When the magnesium-magnesium pair (Mg_{In}–Mg_{In}) in bixbyite diindium trioxide (Ia-3, no. 206) (charge -1, spin 1/2, on the In site with 6 O at a mean 2.18 Å and the In site with 6 O at a mean 2.19 Å, about C1 symmetry, nucleus: In with 6 O at 2.12 to 2.27 Å, 2.27 Å from the atom with the most spin) is calculated with PBEsol on HSE06 geometries (remark: this charge is never the stable one; the isotropic part lacks core polarization), the isotropic ¹¹⁵In hyperfine coupling a is -72.6 MHz and the axial ¹¹⁵In hyperfine coupling b (A∥ = a + 2b) is -2.46 MHz.